At the optPBE-vdW level, a neutral ruthenium antisite on the gold site (Ru_Au) in RuAuZn₂ intermetallic [P4/mmm] (32-atom host supercell, chemical potentials taken from the elemental phases) (remark: doubtful: it includes the strain energy of another functional's geometry) shows a defect formation enthalpy ΔHf of 1.6 eV.

According to hybrid DFT (HSE06), a substitutional nitrogen impurity at the oxygen site (N_O) (5-fold site) in Na₂BaMgP₂O₈ [P-3] (1-in-24 replacement) has a calculated width of the largest electronic gap close to EF of 3.740 eV, a calculated occupied-unoccupied gap of 1.913 eV, a net spin magnetization integrated over the cell of 1 Bohr magnetons and a largest local spin magnetic moment μ_spin of 0.552 Bohr magnetons.

According to DFT (r2SCAN), the (10-10) surface of MAX-phase Ti₂GaN (5.2 Å thick layer) has a surface energy γ of 2.4 J/m2.

According to HISS, a neutral platinum antisite on the palladium site (Pt_Pd) (site 7 of 7) in Pt₃Pd₁₃ intermetallic [Amm2] (calculated in a cell of 32 atoms) has a DOS within ~0.4 eV of EF of 1.131 states/eV per atom.